- Ba4Au3 (0001) [R-3m], slab thickness = 9.1 Å: SCAN+rVV10 WF 2.31 eV
- CoCrAs2 (100) [Pmn2_1], slab thickness = 5.2 Å: HSEsol WF 4.65 eV
- La4ZnAl2 (10-11) [R-3m], slab thickness = 4.5 Å: HSE06 WF 2.47 eV
- HfNb2Ge [Cmcm], (001) surface, 6.1 Å film: r²SCAN WF 4.15 eV
- RhAg8 (001) [I4/mmm], slab thickness = 8.1 Å: N12 WF 4.11 eV
- Sc5SbSe5 (100) [C2/m], slab thickness = 17.3 Å: LDA WF 4.03 eV
- HfIr2Zn (110) [Fm-3m], slab thickness = 8.8 Å: vdW-DF3-opt2 WF 4.77 eV
- Pd5Ag3 (110) [Fmmm], slab thickness = 11.4 Å: optB88-vdW WF 5.25 eV
- Ag3Te2 [P-421m], (001) surface, 5.1 Å film: HSE06 WF 5.38 eV
- Ag2CuInS4 (100) [I-4], slab thickness = 11.2 Å: HSE06 WF 5.80 eV
- Ag3CuAl2 (110) [P4mm], slab thickness = 6.4 Å: HSEsol WF 4.36 eV
- Fe2CoGe (110) [F-43m], slab thickness = 8.0 Å: r²SCAN WF 4.62 eV
- FePt3Cu2 (010) [Cmmm], slab thickness = 17.5 Å: PBEsol WF 5.20 eV
- CaNiO3 (100) [I4/mcm], slab thickness = 10.1 Å: vdW-DF2 (remark: doubtful) WF 6.22 eV
- CoNi2Al2 (10-11) [R-3m], slab thickness = 9.1 Å: r²SCAN WF 4.32 eV
- ZrVSnSe6 [Cm], 2D sheet, 2-layer stack: HSE06+D3(BJ) (remark: doubtful: the cells may be in different spin or electronic states, so their differences needn't come from the stated change) WF 6.02 eV